First-principles data

Task: estimate the HSE06+rVV10 on r2SCAN+rVV10 geometries result for single Rh atom on suspended 1H-MoS2 monolayer with a nearest opposite-face pair of S vacancies at 2% biaxial tension (adsorbed state, 79-atom supercell of the sheet).
Answer: absolute HOMO level on the vacuum scale, atom side -6.09 eV and energy of the lowest unoccupied state referenced to the atom-side vacuum level -4.67 eV

Q: What does HSE06+rVV10 on r2SCAN+rVV10 geometries give for Ag adatom on freestanding h-BN monolayer with one missing hexagonal ring (six atoms) (adsorbed state, 66-atom supercell of the sheet)?
A: The absolute HOMO level on the vacuum scale, atom side is -4.30 eV and the energy of the lowest unoccupied state referenced to the atom-side vacuum level is -2.82 eV.

Task: estimate the r2SCAN+rVV10 result for one Cr adatom on free-standing monolayer 1H-MoS2 with one Mo replaced by Re (adsorbed state, 81-atom supercell of the sheet).
Answer: absolute HOMO level on the vacuum scale, atom side -4.42 eV and energy of the lowest unoccupied state referenced to the atom-side vacuum level -4.16 eV

Task: estimate the HSE06+rVV10 on r2SCAN+rVV10 geometries result for single Sn atom on unsupported 1H-phase MoSe2 monolayer with a Mo vacancy and three of the Se atoms bonded to it also missing, cut from the upper face (adsorbed from above, 77-atom sheet supercell).
Answer: absolute HOMO level on the vacuum scale, atom side -5.36 eV and energy of the lowest unoccupied state referenced to the atom-side vacuum level -4.55 eV

Task: estimate the r2SCAN+rVV10 result for one Bi atom on free-standing monolayer 1H-MoS2 with O substituting both S atoms of one column (adsorbed state, 81-atom supercell of the sheet).
Answer: absolute HOMO level on the vacuum scale, atom side -5.16 eV and energy of the lowest unoccupied state referenced to the atom-side vacuum level -4.42 eV

Q: What does r2SCAN+rVV10 give for one K atom on free-standing monolayer 1H-MoS2 with two neighbouring S vacancies in the upper face (where it lands from above, in a periodic sheet of 79 atoms)?
A: The absolute HOMO level on the vacuum scale, atom side is -4.66 eV and the energy of the lowest unoccupied state referenced to the atom-side vacuum level is -4.20 eV.

Task: estimate the r2SCAN+rVV10 result for single Ir atom on free-standing ML 1H-WS2 with an in-plane S divacancy, both vacancies in the top face at adjacent sites (adsorbed from above, 79-atom sheet supercell).
Answer: absolute HOMO level on the vacuum scale, atom side -5.47 eV and energy of the lowest unoccupied state referenced to the atom-side vacuum level -5.00 eV

Q: What does r2SCAN+rVV10 give for one Bi atom on free-standing monolayer 1T-HfSe2 with two Se vacancies, one in each face and as close as they can be (where it lands, in a periodic sheet of 46 atoms) (remark: the spin state depends on the k-mesh)?
A: The absolute HOMO level on the vacuum scale, atom side is -5.03 eV and the energy of the lowest unoccupied state referenced to the atom-side vacuum level is -4.87 eV.

Q: What does HSE06+rVV10 on r2SCAN+rVV10 geometries give for one Cu adatom on free-standing monolayer 1H-MoS2 with one Mo replaced by Re (adsorbed state, 81-atom supercell of the sheet)?
A: The absolute HOMO level on the vacuum scale, atom side is -4.66 eV and the energy of the lowest unoccupied state referenced to the atom-side vacuum level is -4.03 eV.

Task: estimate the HSE06+rVV10 on r2SCAN+rVV10 geometries result for single Re atom on freestanding monolayer h-BN with a tetravacancy (one B and its three nearest neighbours missing) (adsorbed state, 68-atom supercell of the sheet).
Answer: absolute HOMO level on the vacuum scale, atom side -5.01 eV and energy of the lowest unoccupied state referenced to the atom-side vacuum level -2.70 eV

Q: What does r2SCAN+rVV10 give for 1H-MoS2 monolayer, free-standing, with one top-side S point vacancy and one Ti atom (adsorbed from above, 80-atom sheet supercell)?
A: The absolute HOMO level on the vacuum scale, atom side is -5.47 eV and the energy of the lowest unoccupied state referenced to the atom-side vacuum level is -4.15 eV.

Task: estimate the HSE06+rVV10 on r2SCAN+rVV10 geometries result for single scandium adatom on suspended monolayer MoTe2 (1H polytype) without defects (adsorbed state, 63-atom supercell of the sheet).
Answer: absolute HOMO level on the vacuum scale, atom side -3.74 eV and energy of the lowest unoccupied state referenced to the atom-side vacuum level -3.20 eV

Task: estimate the r2SCAN+rVV10 result for single molybdenum adatom on suspended monolayer MoTe2 (1H polytype) without defects (adsorbed state, 63-atom supercell of the sheet).
Answer: absolute HOMO level on the vacuum scale, atom side -4.21 eV and energy of the lowest unoccupied state referenced to the atom-side vacuum level -3.86 eV

Task: estimate the HSE06+rVV10 on r2SCAN+rVV10 geometries result for one W atom adsorbed on 2% biaxially tensile-strained free-standing pristine monolayer 1H-WSe2 (adsorbed state, 81-atom supercell of the sheet).
Answer: absolute HOMO level on the vacuum scale, atom side -4.71 eV and energy of the lowest unoccupied state referenced to the atom-side vacuum level -4.01 eV

Q: What does HSE06+rVV10 on r2SCAN+rVV10 geometries give for one Mo atom on free-standing monolayer 1T-PtS2 with one S vacancy in the upper face (where it lands from above, in a periodic sheet of 47 atoms)?
A: The absolute HOMO level on the vacuum scale, atom side is -6.60 eV and the energy of the lowest unoccupied state referenced to the atom-side vacuum level is -5.00 eV.

Task: estimate the HSE06+rVV10 on r2SCAN+rVV10 geometries result for a single Ni atom on unsupported monolayer hexagonal BN with one B vacancy at 6% equibiaxial tensile strain (adsorbed state, 71-atom supercell of the sheet).
Answer: absolute HOMO level on the vacuum scale, atom side -6.64 eV and energy of the lowest unoccupied state referenced to the atom-side vacuum level -5.04 eV

Task: estimate the HSE06+rVV10 on r2SCAN+rVV10 geometries result for a single Mo atom on unsupported monolayer hexagonal BN with one B vacancy at 4% equibiaxial tensile strain (adsorbed state, 71-atom supercell of the sheet).
Answer: absolute HOMO level on the vacuum scale, atom side -5.14 eV and energy of the lowest unoccupied state referenced to the atom-side vacuum level -1.81 eV

Q: What does r2SCAN+rVV10 give for one Nb atom on freestanding single-layer h-BN with an isolated N monovacancy (adsorbed from above, 71-atom sheet supercell)?
A: The absolute HOMO level on the vacuum scale, atom side is -3.86 eV and the energy of the lowest unoccupied state referenced to the atom-side vacuum level is -2.79 eV.

Q: What does HSE06+rVV10 on r2SCAN+rVV10 geometries give for one Au atom on free-standing monolayer 1H-MoS2 with one S vacancy in the upper face, at 6% biaxial tension (where it lands from above, in a periodic sheet of 80 atoms)?
A: The absolute HOMO level on the vacuum scale, atom side is -6.00 eV and the energy of the lowest unoccupied state referenced to the atom-side vacuum level is -5.17 eV.

Q: What does r2SCAN+rVV10 give for one Hf atom on free-standing pristine monolayer h-BN (where it lands, in a periodic sheet of 72 atoms)?
A: The absolute HOMO level on the vacuum scale, atom side is -3.79 eV and the energy of the lowest unoccupied state referenced to the atom-side vacuum level is -2.32 eV.

Q: What does HSE06+rVV10 on r2SCAN+rVV10 geometries give for free-standing monolayer 1H-MoS2 with three empty S columns about one ring (periodic sheet model, 75 atoms per supercell)?
A: The HOMO level (vacuum level = 0) is -6.04 eV and the bottom empty electronic level, measured from the vacuum level is -5.14 eV.

Task: estimate the HSE06+rVV10 on r2SCAN+rVV10 geometries result for single Pb atom on free-standing ML h-BN with an B-rich 5-7 tilt grain boundary (B-B bonds, misorientation 21.8°) (adsorbed from above, 96-atom sheet supercell) (remark: the cell has a second, opposite boundary).
Answer: absolute HOMO level on the vacuum scale, atom side -4.08 eV and energy of the lowest unoccupied state referenced to the atom-side vacuum level -2.54 eV

Q: What does HSE06+rVV10 on r2SCAN+rVV10 geometries give for one Ag atom adsorbed on 6% biaxially tensile-strained free-standing pristine monolayer 1H-WSe2 (adsorbed state, 81-atom supercell of the sheet) (remark: the spin state depends on the k-mesh)?
A: The absolute HOMO level on the vacuum scale, atom side is -4.48 eV and the energy of the lowest unoccupied state referenced to the atom-side vacuum level is -4.19 eV.

Q: What does HSE06+rVV10 on r2SCAN+rVV10 geometries give for one W atom on free-standing monolayer 1H-MoS2 with one S vacancy in the top face, under 2% biaxial tensile strain (adsorbed from above, 80-atom sheet supercell)?
A: The absolute HOMO level on the vacuum scale, atom side is -5.68 eV and the energy of the lowest unoccupied state referenced to the atom-side vacuum level is -4.70 eV.

Task: estimate the HSE06+rVV10 on r2SCAN+rVV10 geometries result for Ag/1T-ZrS2 monolayer with one upper-face S monovacancy (one Ag atom, no substrate) (adsorbed from above, 47-atom sheet supercell) (remark: the spin state depends on the k-mesh).
Answer: absolute HOMO level on the vacuum scale, atom side -5.19 eV and energy of the lowest unoccupied state referenced to the atom-side vacuum level -4.90 eV

Q: What does r2SCAN+rVV10 give for Co single atom + V_S(top) + V_S(bottom), nearest pair, in free-standing 1T-SnS2 monolayer (adsorbed state, 46-atom supercell of the sheet)?
A: The absolute HOMO level on the vacuum scale, atom side is -5.78 eV and the energy of the lowest unoccupied state referenced to the atom-side vacuum level is -5.16 eV.

Q: What does HSE06+rVV10 on r2SCAN+rVV10 geometries give for one Sb atom on free-standing monolayer 1H-MoS2 with three empty S columns about one ring (where it lands, in a periodic sheet of 75 atoms)?
A: The absolute HOMO level on the vacuum scale, atom side is -6.05 eV and the energy of the lowest unoccupied state referenced to the atom-side vacuum level is -5.30 eV.

Task: estimate the HSE06+rVV10 on r2SCAN+rVV10 geometries result for single Cr atom on freestanding monolayer h-BN with a tetravacancy (one B and its three nearest neighbours missing) (adsorbed state, 68-atom supercell of the sheet).
Answer: absolute HOMO level on the vacuum scale, atom side -3.01 eV and energy of the lowest unoccupied state referenced to the atom-side vacuum level -2.39 eV

Task: estimate the r2SCAN+rVV10 result for single Ru atom on freestanding monolayer h-BN with a tetravacancy (one B and its three nearest neighbours missing) (adsorbed state, 68-atom supercell of the sheet).
Answer: absolute HOMO level on the vacuum scale, atom side -4.52 eV and energy of the lowest unoccupied state referenced to the atom-side vacuum level -2.99 eV

Q: What does HSE06+rVV10 on r2SCAN+rVV10 geometries give for one Zn atom on free-standing monolayer 1H-WSe2 with one Se vacancy in the upper face (where it lands from above, in a periodic sheet of 80 atoms)?
A: The absolute HOMO level on the vacuum scale, atom side is -5.66 eV and the energy of the lowest unoccupied state referenced to the atom-side vacuum level is -3.93 eV.

Q: What does r2SCAN+rVV10 give for Zn single atom on defective free-standing 1H-WS2 monolayer with a seven-atom vacancy (1 W + its 6 S neighbours) (adsorbed state, 74-atom supercell of the sheet)?
A: The absolute HOMO level on the vacuum scale, atom side is -5.73 eV and the energy of the lowest unoccupied state referenced to the atom-side vacuum level is -5.58 eV.

Task: estimate the r2SCAN+rVV10 result for single Al atom on freestanding pristine monolayer ZrS2 in the 1T phase (adsorbed state, 48-atom supercell of the sheet).
Answer: absolute HOMO level on the vacuum scale, atom side -5.10 eV and energy of the lowest unoccupied state referenced to the atom-side vacuum level -5.03 eV